DFT results

crystal & space group & case & theory & remark & CBM depth below vacuum [eV] \\
\hline
σ-Ni2P2O7 & P21/c & (010) surface, 4.9 Å film & HISS & not the ground state & 3.6 \\